Simulation summary

AM05 gives Ga4As3Sb (R3m, #160) a computed band gap of 0.0 eV. As measured, GaAs0.75Sb0.25 (alloy, F-43m) has a band gap of 1.08 eV (film, 300 K, photoemission).
r2SCAN+rVV10 gives Hf3Te2 (I4/mmm) (+3% uniaxial strain along [100]) a computed band gap of 0.0 eV.
DFT (LDA) predicts that Pb6S5Se (P-3m1, #164) has a computed band gap of 0.0 eV.
HSEsol gives B2 NiAl (Pm-3m, #221) (+4.5% shear, axes [001] and [110]) a computed band gap of 0.0 eV. When unstrained NiAl (CsCl structure, Pm-3m) is measured, the band gap is 0 eV (metallic, no gap).
DFT-PBEsol gives Be2C3 (Pnnm, #58) (+3.6% axial strain along [010] at fixed cross-section) a computed band gap of 0.8 eV.
r2SCAN0 gives LaInF6 (R-3, #148) a computed band gap of 9.4 eV.
HSEsol gives Cd2MgZn3O6 (P1, #1) a computed band gap of 2.0 eV.
HISS gives Sr3LaFe4C4 (I4mm, #107) (using the Ca3LaFe4C4 cell parameters) a computed band gap of 0.0 eV.
HSE03 gives Li2LuAlO4 (I-42m, #121) a computed band gap of 6.3 eV.
r2SCAN+rVV10 predicts that MgIr2Sn2 (P-3m1) has a computed band gap of 0.0 eV.
DFT-PBEsol gives Zr2Ru (I4/mmm, #139) a computed band gap of 0.0 eV.
DFT-HSE06 predicts that BaLa2TiO6 (R3, #146) has a computed band gap of 5.0 eV.